1. amorphous Sn50Ge27Ga14Hf9 oxide: r²SCAN+rVV10 (remark: a learned potential made the glass) mass density 6.138 g/cm³, elastic modulus 109 GPa, average cation coordination number 5.45, bond length averaged over all bonds 1.999 Å, per-atom formation energy -1.92 eV/atom
2. non-crystalline TiLaTaOx (Ti:La:Ta = 61:31:8): r²SCAN+rVV10 (remark: a learned potential made the glass) mass density 5.233 g/cm³, elastic modulus 99.8 GPa, average cation coordination number 6.27, bond length averaged over all bonds 2.174 Å, per-atom formation energy -3.48 eV/atom
3. a-Ta–Ti (51 at.% Ta and 49 at.% Ti): r2SCAN meta-GGA (remark: a learned potential made the glass) mass density 10.78 g/cm³, average atomic coordination 12.6, bond length averaged over all bonds 2.947 Å, per-atom formation energy 0.141 eV/atom
4. non-crystalline silicon barium oxide (Ba/(Si+Ba) = 0.2): r²SCAN+rVV10 (remark: a learned potential made the glass) mass density 3.007 g/cm³, elastic modulus 55.8 GPa, average cation coordination number 4.56, bond length averaged over all bonds 1.978 Å, per-atom formation energy -3.05 eV/atom
5. non-crystalline AlCaOx (Al:Ca = 51:49): r²SCAN+rVV10 (remark: a learned potential made the glass) mass density 2.934 g/cm³, elastic modulus 87.4 GPa, average cation coordination number 4.98, bond length averaged over all bonds 2.129 Å, per-atom formation energy -3.27 eV/atom
6. non-crystalline AlHfOx (Al:Hf = 63:37): r²SCAN+rVV10 (remark: a learned potential made the glass) mass density 6.010 g/cm³, elastic modulus 162 GPa, average cation coordination number 5.29, bond length averaged over all bonds 1.944 Å, per-atom formation energy -3.42 eV/atom
7. amorphous Hf54Ta46 oxide: r²SCAN+rVV10 (remark: a learned potential made the glass) mass density 8.811 g/cm³, elastic modulus 128 GPa, average cation coordination number 6.23, bond length averaged over all bonds 2.057 Å, per-atom formation energy -3.39 eV/atom
8. a-Co–Ta–B (82 at.% Co, 6 at.% Ta and 12 at.% B): r2SCAN meta-GGA (remark: a learned potential made the glass) mass density 9.433 g/cm³, average atomic coordination 12.2, bond length averaged over all bonds 2.465 Å, per-atom formation energy 0.0518 eV/atom
9. non-crystalline ZnSiSnGaOx (Zn:Si:Sn:Ga = 51:20:17:12): r²SCAN+rVV10 (remark: a learned potential made the glass) mass density 4.981 g/cm³, elastic modulus 95.8 GPa, average cation coordination number 4.54, bond length averaged over all bonds 1.930 Å, per-atom formation energy -2.00 eV/atom
10. a-FeCoB (atomic ratio Fe:Co:B = 70:10:20): r2SCAN meta-GGA (remark: a learned potential made the glass) mass density 7.465 g/cm³, average atomic coordination 12.3, bond length averaged over all bonds 2.470 Å, per-atom formation energy 0.0172 eV/atom
11. non-crystalline TaTiOx (Ta:Ti = 62:38): r²SCAN+rVV10 (remark: a learned potential made the glass) mass density 6.415 g/cm³, elastic modulus 93.4 GPa, average cation coordination number 5.52, bond length averaged over all bonds 1.935 Å, per-atom formation energy -3.11 eV/atom
12. amorphous Ge26Se74: a learned potential mass density 3.871 g/cm³, number density n 30.15 atoms/nm³, average coordination number Z 2.527
13. non-crystalline SnZnGaOx (Sn:Zn:Ga = 41:39:20): r²SCAN+rVV10 (remark: a learned potential made the glass) mass density 6.049 g/cm³, elastic modulus 116 GPa, average cation coordination number 5.01, bond length averaged over all bonds 2.008 Å, per-atom formation energy -1.75 eV/atom
14. non-crystalline AlMgHfOx (Al:Mg:Hf = 40:33:27): r²SCAN+rVV10 (remark: a learned potential made the glass) mass density 5.310 g/cm³, elastic modulus 144 GPa, average cation coordination number 5.12, bond length averaged over all bonds 1.973 Å, per-atom formation energy -3.30 eV/atom
15. non-crystalline Sn–Ge–Se (5 at.% Sn, 28 at.% Ge and 67 at.% Se): r²SCAN+rVV10 (remark: a learned potential made the glass) mass density 4.202 g/cm³, elastic modulus 14.2 GPa, average atomic coordination 2.66, bond length averaged over all bonds 2.409 Å, per-atom formation energy -0.214 eV/atom
16. non-crystalline hafnium silicon zirconium tellurium oxide (Hf₀.₆₄Si₀.₁Zr₀.₀₉Te₀.₁₇O₂): r²SCAN+rVV10 (remark: a learned potential made the glass) mass density 7.566 g/cm³, elastic modulus 109 GPa, average cation coordination number 5.76, bond length averaged over all bonds 2.060 Å, per-atom formation energy -3.18 eV/atom
17. non-crystalline Hf-Sc-Al-O-N (cation ratio Hf:Sc:Al = 58:30:12, N/(N+O) = 0.43): r²SCAN+rVV10 (remark: a learned potential made the glass) mass density 7.562 g/cm³, elastic modulus 160 GPa, average cation coordination number 5.54, bond length averaged over all bonds 2.107 Å, per-atom formation energy -2.78 eV/atom
18. non-crystalline TaNbHfOx (Ta:Nb:Hf = 50:31:19): r²SCAN+rVV10 (remark: a learned potential made the glass) mass density 6.667 g/cm³, elastic modulus 80.3 GPa, average cation coordination number 5.81, bond length averaged over all bonds 1.989 Å, per-atom formation energy -3.07 eV/atom
19. amorphous Si75Ba25 oxide: r²SCAN+rVV10 (remark: a learned potential made the glass) mass density 3.282 g/cm³, elastic modulus 60.1 GPa, average cation coordination number 4.89, bond length averaged over all bonds 2.098 Å, per-atom formation energy -3.09 eV/atom
20. non-crystalline Hf-Si-O-N (cation ratio Hf:Si = 56:44, N/(N+O) = 0.35): r²SCAN+rVV10 (remark: a learned potential made the glass) mass density 6.636 g/cm³, elastic modulus 126 GPa, average cation coordination number 4.98, bond length averaged over all bonds 1.963 Å, per-atom formation energy -2.63 eV/atom
21. non-crystalline SiAlBZnOx (Si:Al:B:Zn = 32:28:20:20): r²SCAN+rVV10 (remark: a learned potential made the glass) mass density 2.869 g/cm³, elastic modulus 66.9 GPa, average cation coordination number 3.92, bond length averaged over all bonds 1.710 Å, per-atom formation energy -2.71 eV/atom
22. amorphous Ga30Zn29In24Si17 oxide: r²SCAN+rVV10 (remark: a learned potential made the glass) mass density 5.113 g/cm³, elastic modulus 91.9 GPa, average cation coordination number 4.57, bond length averaged over all bonds 1.949 Å, per-atom formation energy -2.03 eV/atom
23. non-crystalline W-doped In₂O₃ (8 cation % W): r²SCAN+rVV10 (remark: a learned potential made the glass) mass density 7.019 g/cm³, elastic modulus 107 GPa, average cation coordination number 5.71, bond length averaged over all bonds 2.143 Å, per-atom formation energy -1.85 eV/atom
24. non-crystalline YNbAlLaOx (Y:Nb:Al:La = 50:22:20:8): r²SCAN+rVV10 (remark: a learned potential made the glass) mass density 5.004 g/cm³, elastic modulus 114 GPa, average cation coordination number 6.07, bond length averaged over all bonds 2.182 Å, per-atom formation energy -3.52 eV/atom